## TaRh (P4/mmm)
PBEsol+SOC results
average volume per atom: 15.4 Å^3/atom

## CoCs2S2F (P-3m1), +2.25% uniaxial strain along [0001]
r2SCAN+rVV10 results
calculated E_gap: 1.37 eV

## Hg3SSeTe (Cm)
LDA results
average volume per atom: 28.7 Å^3/atom

## SnTiS3Se (Pm), at 8 GPa
HSE06+D3(BJ) results
average volume per atom: 18.3 Å^3/atom